Calculated properties

We ran r2SCAN meta-GGA on rhombohedral PbSnSSe in No. 160 ((0001) in-plane biaxial strain of +1.6%) and found that its lowest zone-center optical phonon frequency (negative if imaginary) is -62.05 1/cm.

When tetragonal ordered Hg0.2Zn0.8Te in No. 119 is calculated with SevenNet-0 (machine-learned potential), the lowest zone-center optical phonon frequency (negative if imaginary) is 26.23 1/cm.

We ran DFT (PBEsol) on Mg2SiO4 in Fd-3m (+2% biaxial strain in the (110) plane) and found that its lowest zone-center optical phonon frequency (negative if imaginary) is 181.9 1/cm, its relative permittivity ε_r (electronic contribution, averaged over directions) is 3.136 and its isotropically averaged refractive index n(λ → ∞) is 1.771. In the lab, unstrained Mg2SiO4 (olivine) shows a refractive index of 1.651 (at 589 nm, mean index).

We ran DFT (PBEsol) on tetragonal CsAgMgTe2 in No. 119 (in the unit cell of CsAgCdTe2) and found that its lowest zone-center optical phonon frequency (negative if imaginary) is 44.08 1/cm, its relative permittivity ε_r (electronic contribution, averaged over directions) is 6.349, its isotropically averaged refractive index n(λ → ∞) is 2.520 and its refractive index difference n_e − n_o is -0.156.

When In3Al2SbTe6 in C2/m is calculated with r2SCAN meta-GGA, the lowest zone-center optical phonon frequency (negative if imaginary) is 42.57 1/cm.

When trigonal LaAlGe2 in No. 164 is calculated with HSE06 hybrid DFT, the lowest zone-center optical phonon frequency (negative if imaginary) is 69.98 1/cm.

We ran rVV10 on trigonal HfVPtS6 in No. 156 and found that its lowest zone-center optical phonon frequency (negative if imaginary) is -137.3 1/cm.

When tetragonal LaLuCu2O2Te2 in No. 99 (in the unit cell of LaLuCu2O2Se2) is calculated with PBEsol+U, the lowest zone-center optical phonon frequency (negative if imaginary) is 68.20 1/cm.

We ran r2SCAN meta-GGA on rhombohedral ordered ZnS0.75Te0.25 in No. 160 and found that its lowest zone-center optical phonon frequency (negative if imaginary) is 42.05 1/cm.

When orthorhombic ordered Ta0.5Nb1.5Ni in No. 38 is calculated with r2SCAN meta-GGA, the lowest zone-center optical phonon frequency (negative if imaginary) is 114.8 1/cm.

We ran PET-OMat-S (machine-learned potential) on trigonal BaPtSO6 in No. 149 and found that its lowest zone-center optical phonon frequency (negative if imaginary) is 85.21 1/cm.

When rhombohedral Hf2Mn3Ir in No. 166 ((11-20) in-plane biaxial strain of -1%) is calculated with DFT (PBEsol) (remark: not the ground state; doubtful), the lowest zone-center optical phonon frequency (negative if imaginary) is 98.64 1/cm.